Simulation summary

Crystal & Case & Theory & Remark & Hf 4f CLS vs. the same atom with the defect absent [eV] & Contribution of initial-state effects to the hafnium 4f XPS shift compared with the same atom without the defect [eV] & Final-state component of the Hf 4f CLS vs. the same atom in the defect-free cell [eV] \\
\hline
m-HfO2(001) on a-SiO2 & Hf atom (bonded to 6 O at 2.03 to 2.15 Å; 2.3 Å from the defect's centre; 6.2 Å into the monoclinic HfO2 from the other interface) at an O vacancy (charge +2; 5.9 Å into the monoclinic HfO2 from the interface) in a stack & PBEsol ΔSCF on HSE06 geometries & atoms' shifts narrowly missed their lab check; one small model of the interface; the frozen core made Hf's shifts 21% too large in test molecules & 0.43 & 0.43 & 0.00 \\